Calculated properties

Q: What does DFT-PBEsol give for CoSe2 (space group Fd-3m)?
A: The formation energy per atom is -0.31 eV/atom.
Experimentally, CoSe2 (phase not stated) has a formation enthalpy of -105.5 kJ/mol (298 K).

Task: estimate the DFT-HSE06 result for Li3SbO4 (space group P2/c).
Answer: formation energy per atom -1.94 eV/atom

Task: estimate the DFT (LDA) result for VB2F8 (space group C2/m) (remark: doubtful: it includes the strain energy of another functional's geometry).
Answer: formation energy per atom -2.84 eV/atom

Task: estimate the MACE-MPA-0 (machine-learned potential) result for Ni2Co2Ru3 (space group R-3m).
Answer: formation energy per atom 0.17 eV/atom

Q: What does DFT-PBEsol give for GaAg2BaGe (space group P4/nmm)?
A: The formation energy per atom is -0.33 eV/atom.

Task: estimate the DFT-r2SCAN result for NiK2Cs2O4 (space group Cm).
Answer: formation energy per atom -1.22 eV/atom

Q: What does DFT-r2SCAN give for ordered Ge0.75Sn0.25Pb (space group Cm)?
A: The formation energy per atom is 0.20 eV/atom.

Task: estimate the DFT (LDA) result for TiAlSiN (space group P63mc) (remark: doubtful: it includes the strain energy of another functional's geometry).
Answer: formation energy per atom -0.70 eV/atom

Task: estimate the DFT-PBEsol result for SnRhIr (space group Pnma).
Answer: formation energy per atom -0.17 eV/atom

Q: What does DFT-HSE06 give for Pd7W (space group I4/mmm)?
A: The formation energy per atom is -0.12 eV/atom.

Task: estimate the DFT-HSE06 result for CsBr2 (space group I4/mmm).
Answer: formation energy per atom -1.38 eV/atom

Task: estimate the DFT-PBEsol result for ZrAg2Cl6 (space group R-3).
Answer: formation energy per atom -1.22 eV/atom

Q: What does PET-OMat-S (machine-learned potential) give for Zn4Rh2Y (space group P42/mnm)?
A: The formation energy per atom is -0.47 eV/atom.

Q: What does DFT-r2SCAN give for MgHf2O5 (space group Cmcm)?
A: The formation energy per atom is -3.67 eV/atom.

Task: estimate the SevenNet-0 (machine-learned potential) result for Mn5FeGeGa (space group Amm2).
Answer: formation energy per atom -0.06 eV/atom

Q: What does DFT-PBEsol give for SnAu2SrSe2S2 (space group C2)?
A: The formation energy per atom is -0.66 eV/atom.